Crystal & Symmetry & Method & Remark & Computed energy band gap [eV] \\
\hline
Cs3Na2CeBr9 & P-3m1 & HSE06 & - & 1.40 \\
YTlP$_{2}$S$_{6}$ & #4 & HSE06 & - & 2.98 \\
C$_{15}$H$_{11}$BrN$_{2}$O & #2 & HSE06 & - & 3.73 \\
UY$_{3}$Cs$_{4}$Se$_{8}$ & #166 & HSE06 & - & 0.96 \\
FrCrP2S7 & C2 & HSE06 & - & 3.11 \\
C$_{6}$H$_{16}$Br$_{6}$N$_{4}$O$_{4}$Re & #2 & HSE06 & - & 2.89 \\
Pr3Si2S8Br & C2/c & HSE06 & 4f levels left out & 3.68 \\
anti-Ruddlesden-Popper Bi$_{2}$Ba$_{4}$O & - & HSE06 & - & 1.06 \\
C9H8N2O2S & P21 & HSE06 & - & 4.53 \\
CuSO$_{3}$ & #12 & HSE06 & - & 2.77 \\
Cu2NiCr3Se8 & R-3m & HSE06 & - & 0.00 \\
CsPuTaO6 & Imma & r2SCAN+U & - & 1.18 \\
TaAc$_{3}$O$_{7}$ & #63 & HSE06 & - & 5.04 \\
Cs2Mg3Br8 & C2/m & HSE06 & - & 4.99 \\
YScCu2Ga2 & P-3m1 & r²SCAN & - & 0.00 \\
V$_{4}$C & #141 & r²SCAN & - & 0.00 \\
FeCaO$_{2}$Br & #12 & HSE06 & - & 3.70 \\
Tc$_{2}$NiLiO$_{8}$ & #164 & r2SCAN+U & - & 0.00 \\
Mn6CN & R-3 & r²SCAN & - & 0.00 \\
Sn$_{2}$K$_{2}$Si$_{2}$O$_{7}$ & #164 & HSE06 & - & 3.26 \\
NiMn$_{7}$P$_{12}$O$_{48}$ & #1 & r2SCAN+U & - & 0.00 \\
Pd$_{3}$NiK$_{2}$F$_{12}$ & #1 & HSE06 & - & 2.30 \\
Cd$_{2}$CuK$_{3}$F$_{9}$ & #12 & HSE06 & - & 4.09 \\
C24H24MnN6O10 & P-1 & HSE06 & - & 3.32 \\